DFT results

Formula & Symmetry & Method & ΔEf [eV per atom] \\
\hline
Co3NiSi8 & Pm-3m & revTPSS & -0.55 \\